Crystal, Symmetry, Case, Theory, Result
ordered In₀.₄Ga₀.₆P₀.₈As₀.₂, "Cm, #8", -, vdW-DF-cx, hole mass (harmonic mean over directions) 0.153 m_e
Fe7Pt3PdNi3, P4mm, on the lattice of Fe7Co3PdNi3, PBEsol, magnetic moment 1.55 μB/atom
NbV₂Ge₂Si₄, "Fmm2, #42", -, r²SCAN, bulk modulus 167 GPa
Mn₂Fe₃Pd₂, "I4mm, #107", -, PBEsol, largest spin moment on one atom 2.781 μB